Cd4MgO6Zn (Cm, monoclinic) was studied in AM05+U (remark: doubtful: it includes the strain energy of another functional's geometry), where its mixing enthalpy with respect to Cm MgZn5O6 and Cm MgCd5O6 equals 8.613 meV per atom.